Calculated properties

## ZnCd3STe3 [Cm]
HSEsol+SOC results
mean electron effective mass: 0.11 m_e

## Cs2HgSe [Fm-3m]
r2SCAN meta-GGA results
mean electron effective mass: 0.33 m_e

## sodium trisulfide (Na2S3) [Fdd2]
r2SCAN meta-GGA results
remark: doubtful
mean electron effective mass: 1.40 m_e

## Na2RbCsSe2 [P4mm]
HSE06 hybrid DFT results
mean electron effective mass: 0.26 m_e